Simulation summary

At the MACE-MPA-0 (machine-learned potential) level, CsTmO2 (R-3m) shows a single-crystal elastic constant C44 of 28.56 GPa, an isotropic Poisson ratio (VRH) of 0.261, a polycrystalline longitudinal elastic wave velocity v_l of 4.346 km s⁻¹, a speed of sound (shear waves, polycrystal) of 2.473 km s⁻¹ and an elastic-constant Debye temperature T_D of 310.5 K.

According to MACE-MPA-0 (machine-learned potential), HgZn6Te7 (R3m) has a single-crystal elastic constant C44 of 16.63 GPa, an isotropic Poisson ratio (VRH) of 0.310, a polycrystalline longitudinal elastic wave velocity v_l of 3.474 km s⁻¹, a speed of sound (shear waves, polycrystal) of 1.822 km s⁻¹ and an elastic-constant Debye temperature T_D of 193.5 K.